Compound  Symmetry  System  Functional  Average outward breathing displacement of the defect's nearest neighbours [Å]  Maximum host-atom displacement [Å]
V2WSi6  C222  neutral V-on-Si antisite (10-fold site), 36-atom cell  r²SCAN  0.004  0.048
Cd<sub>5</sub>ZnS<sub>4</sub>Se<sub>2</sub>  P3m1  neutral S vacancy defect (site 1 of 4), 36-atom cell  r²SCAN  -0.304  0.673